First-principles data

r2SCAN on HSE06 geometries gives Zr on Al's site in α-Al2O3 [R-3c] (charge 0, spin 1/2, about C1 symmetry, nucleus: Zr with 6 O at 1.99 to 2.19 Å, part of the defect and with the most spin) (remark: hardly checked against measurements for such a metal; much of the isotropic part may be the PAW potential's error; the isotropic part is numerically unsure by about 3 MHz; the orbital term is left out, and may be large; the isotropic part lacks core polarization; in a test radical the isotropic part was over 25% off the all-electron value) a ⁹¹Zr Fermi contact term A_iso of 143 MHz.